Simulation summary

We ran r²SCAN+rVV10 on C18H17NO [P-1] and found that its elastic constant C45 is -1.1 GPa, its elastic constant C46 is 0.5 GPa and its elastic constant C56 is -0.1 GPa.
When Y4BiSe3 [Cmmm] is calculated with r²SCAN+rVV10, the DOS at E_F is 0.41 per eV per atom.
We ran DFT-r2SCAN on Ti2Rh3Zn [P-3m1] and found that its E_form is -0.83 eV atom⁻¹.
We ran DFT-r2SCAN on Ta3Mo2Au [P4/mmm] and found that its rigidity modulus is 63.0 GPa, its elastic modulus is 173 GPa, its Poisson's ratio is 0.37, its D_calc is 15.1 g/cc, its bulk modulus is 223 GPa and its A_U is 0.28.
When Hf2RhAu [C2/m] is calculated with DFT-r2SCAN, the imaginary part of the interband dielectric function at 0.5 eV is 62, the imaginary part of the interband dielectric function at 0.75 eV is 57, the imaginary part of the interband dielectric function at 1 eV is 41, the imaginary part of the interband dielectric function at 1.25 eV is 36, the imaginary part of the interband dielectric function at 1.5 eV is 28 and the imaginary part of the interband dielectric function at 2 eV is 17.
We ran DFT-r2SCAN on PtZnAl2 [Cmcm] and found that its reflectivity (450 nm) is 55 %, its reflectivity (550 nm) is 52 %, its reflectivity (633 nm) is 58 % and its reflectivity (650 nm) is 59 %.
We ran DFT-r2SCAN on Rb2Zn5As4 [Cmcm] and found that its ratio of bulk to shear moduli (K/G) is 1.59, its P-wave velocity V_P is 4.13 km s⁻¹, its sound velocity v_T (shear mode) is 2.41 km s⁻¹, its Debye-averaged speed of sound is 2.68 km s⁻¹, its Debye temperature (Θ_D) is 284 K and its κ_min is 0.63 W m-1 K-1.
When Sc11Zn4Al9 [Cmmm] is calculated with DFT-r2SCAN, the Zn-site V_zz is 1.39 ×10²¹ V/m², the Zn quadrupolar asymmetry parameter η_Q is 0.26, the magnitude of C_Q(Zn) is 4.10 MHz and the position of the highest-frequency peak in the zinc NQR spectrum is 1.21 MHz.
We ran DFT-r2SCAN on Ba6PdPt2Ag [R3] and found that its average partial charge on barium by Bader partitioning is 1.06 e, its average partial charge on palladium by Bader partitioning is -1.58 e, its average partial charge on platinum by Bader partitioning is -1.74 e and its average partial charge on silver by Bader partitioning is -1.31 e.
We ran DFT-r2SCAN on Y3CoCu [C2/m] and found that its plasma frequency is 1.71 eV, its Fermi velocity v_F (rms) is 1.77 ×10⁵ m/s, its ρλ is 31.8 ×10⁻¹⁶ Ω m², its smallest principal plasma frequency is 1.31 eV, its highest plasma frequency ω_p in any direction is 2.22 eV and its figure of merit ρλ along the optimal transport axis is 18.3 ×10⁻¹⁶ Ω m².
When K2TeBr2Cl4 [I4/m] is calculated with r²SCAN+rVV10, the minimum Te–Cl interatomic distance is 2.55 Å, the minimum Te–Br interatomic distance is 2.72 Å and the minimum K–Cl interatomic distance is 3.27 Å.
When Gd-155 Moessbauer spectrometry of CeFeSi-type GdTiGe is calculated with DFT-r2SCAN, the Gd quadrupolar asymmetry parameter η_Q is 0.00.
When ScMn2Al10 [Cmcm] is calculated with DFT-r2SCAN, the Sc-site V_zz is -0.33 ×10²¹ V/m², the Sc quadrupolar asymmetry parameter η_Q is 0.91, the magnitude of C_Q(Sc) is 1.76 MHz, the position of the highest-frequency peak in the scandium NQR spectrum is 0.343 MHz, the Mn-site V_zz is 1.19 ×10²¹ V/m² and the Mn quadrupolar asymmetry parameter η_Q is 0.93.
We ran DFT-r2SCAN on MgAu4 [I4/m] and found that its real part of the dielectric function at 633 nm is -15 and its ε″(633 nm) is 8.0.
We ran DFT-r2SCAN on Y6Ge3S14 [P3] and found that its occupation n_4d per Y atom is 1.7, its occupation n_4s per Ge atom is 1.4, its DOS-weighted average of E − E_VBM over occupied Ge 4s states is -8.94 eV, its occupation n_4p per Ge atom is 2.1, its occupation n_3p per S atom is 4.7 and its DOS-weighted average of E − E_VBM over occupied S 3p states is -3.14 eV.
When K2TbNpO6 [Fm-3m] is calculated with DFT-HSE06 (remark: 4f levels left out), the calculated electronic band gap is 3.11 eV.
When Ca2ZnFeSi4O12 [C2] is calculated with r²SCAN+U, the elastic constant C11 is 210 GPa, the elastic constant C12 is 84.2 GPa, the elastic constant C13 is 68.7 GPa, the elastic constant C22 is 173 GPa, the elastic constant C23 is 73.5 GPa and the elastic constant C33 is 267 GPa.
When Nb5Pd4Si4 [I4/m] is calculated with DFT-r2SCAN, the elastic constant C16 is -5.6 GPa.
We ran DFT-r2SCAN on SrPt3Ag2 [P6/mmm] and found that its N_4d(E_F) of Sr in states/(eV·Sr atom) is 0.097, its N_5d(E_F) of Pt in states/(eV·Pt atom) is 0.37 and its N_4d(E_F) of Ag in states/(eV·Ag atom) is 0.047.
When Na3Tl3PdBr8 [C2/m] is calculated with r²SCAN+rVV10, the average volume of sodium atoms by Bader partitioning is 9.6 Å3, the average volume of thallium atoms by Bader partitioning is 32.4 Å3, the average volume of palladium atoms by Bader partitioning is 20.5 Å3 and the average volume of bromine atoms by Bader partitioning is 38.8 Å3.
We ran DFT-r2SCAN on TiCu5Au6 [Immm] and found that its worst-axis ρ_0λ is 32.3 ×10⁻¹⁶ Ω m².
We ran DFT-r2SCAN on PrNiGa2 [Cmmm] and found that its L* (CIELAB colour) is 73, its CIE 1976 a* coordinate is -1, its CIE 1976 b* coordinate is 7 and its colour coordinate C* (CIELAB) is 7.
We ran r²SCAN+rVV10 shifted to the HSE06 gap on C6H18Cl2N18NiO4 [P3] and found that its ordinary refractive index at 589 nm is 1.67 and its n (E ∥ c, λ = 589 nm) is 1.73.
We ran DFT-HSE06 on Cs3PmNb2O8 [P-3m1] (remark: 4f levels left out) and found that its calculated electronic band gap is 5.86 eV.
We ran r²SCAN+SOC on Ba2Zn2As2O [C2/m] and found that its SOC-corrected r2SCAN band gap is 1.05 eV.
We ran r²SCAN+rVV10 on Li2BaSnSe4 [I-42m] and found that its E_form is -1.36 eV atom⁻¹.
We ran DFT-r2SCAN on Ti3NbGa2C2 [P3m1] and found that its occupation n_4p per Ga atom is 2.3, its gallium 4p band centre (filled states only, Fermi level at zero) is -2.54 eV, its occupation n_2p per C atom is 3.3 and its carbon 2p band centre (filled states only, Fermi level at zero) is -3.66 eV.
When Ni5InTe [P4/mmm] is calculated with DFT-r2SCAN, the reflectivity (450 nm) is 49 %, the reflectivity (550 nm) is 61 %, the reflectivity (633 nm) is 67 % and the reflectivity (650 nm) is 68 %.
We ran DFT-r2SCAN on VRuSi [Ima2] and found that its occupation n_3d per V atom is 3.9, its vanadium 3d band centre (filled states only, Fermi level at zero) is -2.05 eV, its occupation n_4d per Ru atom is 7.4, its ruthenium 4d band centre (filled states only, Fermi level at zero) is -3.11 eV, its occupation n_3p per Si atom is 2.9 and its silicon 3p band centre (filled states only, Fermi level at zero) is -4.07 eV.
When Mg2CrH6 [Fm-3m] is calculated with DFT-r2SCAN, the volume magnetization μ_0M is 0.32 T and the spin polarization P at the Fermi energy is -100 %.
When FeGeSe [P21/c] is calculated with DFT-r2SCAN, the Fe-site V_zz is 8.59 ×10²¹ V/m², the Fe quadrupolar asymmetry parameter η_Q is 0.95, the Ge-site V_zz is -23.6 ×10²¹ V/m², the Ge quadrupolar asymmetry parameter η_Q is 0.10, the magnitude of C_Q(Ge) is 112 MHz and the position of the highest-frequency peak in the germanium NQR spectrum is 18.6 MHz.
When Li2BaIn2Sn2 [R-3m] is calculated with DFT-r2SCAN, the imaginary part of the interband dielectric function at 3 eV is 20 and the imaginary part of the interband dielectric function at 5 eV is 3.6.